First-principles data

SiH2I2 adsorbed on freestanding monolayer h-BN, not dissociated, surface concentration 0.74E14 cm-2
functional: ωB97M-V//r²SCAN+rVV10
remark: not checked against measurements
adsorbate binding energy E_b (more negative = stronger binding): -0.49 eV

oxidative reaction of CH3C(O)OOH with the Si–Si linkage of the silicon model cluster SiH2(OH)–Si(SiH3)3 in aqueous medium, microsolvated by 3 additional H2O, c(etchant) = 1 mol/L, oxidation in multiple steps
functional: ωB97M-V/C-PCM//B3LYP-D4
remark: this method missed its lab check
overall free-energy barrier ΔG‡ (25 °C, largest climb from the reactants or any earlier minimum): 88.3 kJ mol⁻¹
log10 k (Eyring, per bond, k in s⁻¹, 25 °C, 1 M etchant): -2.7

asymmetric tilt boundary between (-5 9 -4) and (-18 7 11) planes of two fcc Ir grains rotated by 56.4° about [111]
functional: RPBE
remark: not checked against measurements; may depend on the cell's size
specific grain boundary energy: 1.31 J/m2

low quartz (SiO2), pair made of arsenic substituting for silicon and phosphorus substituting for silicon, charge +1, spin 1/2, about C1 symmetry, nucleus: O with 1 Si at 1.64 Å and 1 As at 1.72 Å, 1.72 Å from the atom with the most spin
functional: r²SCAN on HSE06 geometries
remark: this charge is never the stable one; in a test radical the isotropic part was over 25% off the all-electron value
isotropic part of the ¹⁷O hyperfine tensor: -68.7 MHz
¹⁷O axial hyperfine parameter b with A∥ = a + 2b: -7.40 MHz